Computed values

r²SCAN gives the cubic Ta2MoFe (111) surface (space group Fm-3m) a surface energy of 3.1 J/m².
r²SCAN predicts that the tetragonal lutetium nickel borocarbide (213) surface (space group I4/mmm) (NSP calculation) has a surface energy of 2.2 J/m².
r²SCAN+U predicts that the tetragonal Zn2NiO4 (103) surface (space group P4_122) (NSP calculation) (remark: may be polar) has a surface energy of 1.6 J/m².
G₀W₀@r²SCAN, before the exciton predicts that orthorhombic Zn2AsN3 (space group Cmc2_1) has a calculated band gap by G0W0, before the exciton of 3.15 eV.
r²SCAN+rVV10 gives monoclinic Cs2MgGeTe4 (space group C2) a net moment of 0.0 μB per atom.
r²SCAN predicts that trigonal Ca4Ta2O9 (space group P-3c1) has a shear modulus of 57 GPa and a Young's modulus of 148 GPa.
HSE06 with independent particles predicts that MoO3 (space group I23) (wavelength: 193) has an absorption coefficient at 193 nm on HSE06's bands of 107.02 per μm, an electronic permittivity by independent particles on HSE06's bands of 5.25 and a Abbe number on HSE06's bands of 14.7. Experiment gives MoO3 (Pnma) an electronic permittivity of 5.7.
HSE06 gives orthorhombic Cs2CuTaSe4 (space group Fddd) (temperature: 300) a lattice thermal conductivity along c at 300 K by the Boltzmann equation in HSE06 of 0.20 W/(m K).
r²SCAN predicts that La3O3(BO3) (space group P-3) has a net moment of 0.0 μB per atom.
HSE06, on the structure from r²SCAN gives K3V5O14 (space group P31m) an electronic permittivity in HSE06 of 3.73.
r²SCAN predicts that tetragonal OsGaAl2 (space group P4_2/mnm) has a net moment of 0.0 μB per atom.
r²SCAN gives orthorhombic Li2NiOsIr4 (space group Pmm2) a shear modulus of 102 GPa and a Young's modulus of 268 GPa.
the Bethe-Salpeter equation (on r²SCAN's bands) predicts that monoclinic CsGeSe2 (space group C2/m) has a binding energy of the lowest singlet exciton by the Bethe-Salpeter equation of 0.653 eV, a height of the first bright exciton above the lowest singlet of 0.000 meV, a separation of the lowest singlet from the first that isn't dark of 0.000 meV, a total oscillator strength of the first bright exciton of 0.44 per nm³, a best-polarised oscillator strength of the first bright exciton of 1.3 per nm³ and a height of the lowest singlet exciton above the lowest triplet of 163.1 meV.
r²SCAN+rVV10 gives tetragonal Na3PdH5 (space group P4/mbm) a shear modulus of 13 GPa and a Young's modulus of 35 GPa.
r²SCAN+rVV10 predicts that orthorhombic Pb3Hf2S7 (space group Cmc2_1) has a calculated band gap of 1.6 eV.
r²SCAN predicts that hexagonal BeTaN2 (space group P6_3mc) has an energy of formation of -1.1 eV per atom.